First-principles data

Compound	System	Functional	Remark	Core-level In 3d binding-energy shift (relative to its element's mean in the defect-free film) [eV]
amorphous InGaZnO4	In atom (with a share of the trapped electrons; neighbours O at 2.10, 2.13 and 2.14 Å; nearest metal In at 2.79 Å; 2.74 Å from the defect) at interstitial H (charge -1; as a hydroxyl; nearest metals Zn at 2.4 Å, Ga at 2.5 Å, Ga at 2.5 Å, In at 2.7 Å and Zn at 3.2 Å)	HSE06 ΔSCF on r²SCAN geometries	not checked against measurements; a learned potential made the glass; metals trap two of the electrons, and in HSE06 such forms are almost never as stable as charge +1; includes a lasting rearrangement of the glass; without the cell's charged background, about 0.2 eV higher per unit of positive charge	-0.30